First-principles data

Compound & Space group & System & Functional & Remark & Result & experimental value \\
\hline
Sc2InGaN4 & P21/m & (010) surface, 4.7 Å film & r²SCAN & doubtful: it includes the strain energy of another functional's geometry & surface energy 2.37 J/m2 & - \\
yttrium monochloride & R$\bar{3}$m, No. 166 & sheet, 1 layer & rev-vdW-DF2 & - & cleavage energy 0.23 J/m2 & - \\
ordered Cd$_{0.5}$Zn$_{0.5}$Se & R3m, No. 160 & Au$_\text{Cd}$, 1 in 7 & r²SCAN & doubtful: the moment doesn't fit the electron count, so bands are partly filled on this k-mesh & net spin moment of the cell 0.888 μB; largest spin moment on one atom 0.189 μB & - \\
chalcopyrite silver indium telluride & - & (1 1 0) surface plane, 4.6 Å film & GGA-PBEsol & - & ionization energy 5.47 eV & - \\
CdS$_{2}$Sn & R3m, No. 160 & - & r²SCAN+D3(BJ) & - & energy of formation -0.45 eV/atom & - \\
As$_{2}$BaNi$_{2}$ & C2/m, No. 12 & (0 0 1) surface plane, 3.9 Å film & GGA-PBEsol & - & surface energy 0.77 J/m2 & - \\
Al$_{2}$InP$_{3}$ & P3m1, No. 156 & (11$\bar{2}$0) surface plane, 8.0 Å film & PET-OMat-S+D3(BJ) (machine-learned potential) & - & surface energy 0.97 J/m2 & - \\
ordered Si$_{0.5}$Ge$_{0.25}$Sn$_{0.25}$ & R3m, No. 160 & (11$\bar{2}$0) surface plane, 6.1 Å film, hydrogen-capped & GGA-PBE & - & ionization energy 4.73 eV & - \\
SrCd2As2 & P-3m1 & (10-11) surface, 3.4 Å film & GGA-PBE & doubtful: it includes the strain energy of another functional's geometry & surface energy 0.44 J/m2 & - \\
BiLa$_{4}$Sb & I4mm, No. 107 & - & r²SCAN & - & density of states within about 0.4 eV of the Fermi level 1.086 states/eV per atom & - \\
AgLi$_{2}$P & P6$_{3}$/mmc, No. 194 & Cd$_\text{Li}$, 25% Cd & LDA & - & density of states within about 0.4 eV of the Fermi level 0.207 states/eV per atom & - \\
chromium monoboride & Cmcm, No. 63 & W$_\text{Cr}$, 1 in 12 & MACE-MPA-0 (machine-learned potential) & - & substitution energy 0.75 eV & - \\
ordered K$_{0.5}$Na$_{0.5}$H & P4/mmm, No. 123 & (1 1 0) surface plane, 10.3 Å film & rSCAN & - & calculated band gap 3.30 eV & - \\
gallium & Cmce, No. 64 & (0 1 0) surface plane, 15.6 Å film & r²SCAN & doubtful: it includes the strain energy of another functional's geometry & surface energy 1.18 J/m2 & Ga (Cmce): mean surface energy 0.77 J/m² (293 K) \\
AlAsIn$_{3}$Sb$_{3}$ & R3m, No. 160 & - & GGA-PBEsol & - & shear modulus (Hill average) 22.22 GPa; Young's modulus (Hill average) 57.53 GPa; highest zone-centre vibration of the computed cell 303.5 cm⁻¹; energy of mixing from Al4AsSb3 and In4AsSb3 in the P-43m structure 5.790 meV/atom & - \\
ordered In$_{0.5}$Al$_{0.5}$N & R$\bar{3}$m, No. 166 & neutral Li$_\text{i}$, under -0.5% of biaxial strain in the (0001) plane (on the ordered crystal's own axes), 28-atom cell, from the pure elements & r²SCAN & doubtful: it includes the strain energy of another functional's geometry & defect formation energy 3.85 eV & - \\
SnGe2S2O4 & P1 & - & GGA-PBEsol & - & energy of mixing from SnGe2O6 and SnGe2S6 in the C2 structure 12.59 meV/atom & - \\
La3Co4Sn13 & Pm-3n & Zn substituting for Sn (12-fold site), 1 in 26 & MACE-MPA-0 (machine-learned potential) & - & substitution energy 0.19 eV & - \\
BiSbSTe2 & R3m & - & PBE+D3(BJ) & - & volume 29.5 Å³/atom & - \\
Ba$_{6}$HfO$_{10}$Ti & I$\bar{4}$2m, No. 121 & - & PBE0 & - & calculated band gap 4.88 eV & - \\
ordered Hg$_{0.5}$Zn$_{0.5}$Se & R3m, No. 160 & (11$\bar{2}$0) surface plane, 6.3 Å film & GGA-PBE & - & mean distance to the nearest neighbour 2.492 Å; distance between the film's outermost nuclei 4.775 Å; shortest distance between two atoms 2.423 Å & - \\
Ga2AlPAs2 & Pm & - & HSE06@PBE & - & calculated band gap 1.87 eV & - \\
Ge$_{2}$N$_{2}$O & Cmc2$_{1}$, No. 36 & (0 1 0) surface plane, 11.7 Å film & LDA & - & calculated smallest direct gap 1.679 eV & - \\
Ge3N4 & I-43d & - & HSE06@PBE & - & calculated widest gap near the Fermi level 3.186 eV; calculated gap between filled and empty levels 3.186 eV & - \\